At the r²SCAN level, Cs₂HfSe₃ (cesium hafnium selenide) in Cmcm (remark: without LO-TO splitting) shows a highest-frequency Γ mode without LO–TO splitting of 258 cm^-1.